First-principles data

Calculations on C4 Hf1 Ti2 W1 (R3m) with HSE yield a volume of 10.6 Å³ per atom.

Calculations on Co1 Eu1 Fe1 P2 (I-4m2) with r²SCAN yield a volume of 15.4 Å³ per atom.

With r²SCAN, we obtain for Ca2 Co3 Fe1 P2 Si2 (C2) a volume of 14.3 Å³ per atom.

With r²SCAN, we obtain for C4 Si1 Ti1 V2 (P3m1) a volume of 11.5 Å³ per atom.

Calculations on O7 Si2 Sn1 Zr1 (C2) with MACE-MPA-0 (machine-learned potential) yield a volume of 13.3 Å³ per atom.

Calculations on Pd1 Pt5 (P4/mmm) with LAK yield a volume of 16.1 Å³ per atom.

Calculations on TaNbCo4Al6 (I4/mmm) (+1% biaxial strain in the (100) plane) with GGA-PBEsol yield a volume of 13.1 Å³ per atom.

With MACE-MPA-0+D3(BJ) (machine-learned potential), we obtain for Ga5 In1 N6 (P3m1) a volume of 12.0 Å³ per atom.

With GGA-PBEsol, we obtain for ordered CuInS0.5Te0.5Se (C2) a volume of 24.4 Å³ per atom.

With HSE, we obtain for Cu1 Pt1 W1 (P-6m2) a volume of 14.0 Å³ per atom.

With HSE, we obtain for La1 Na1 Nb1 O6 Sc1 (R3) a volume of 13.6 Å³ per atom.

With GGA-PBEsol, we obtain for chalcopyrite zinc silicon arsenide a volume of 21.4 Å³ per atom.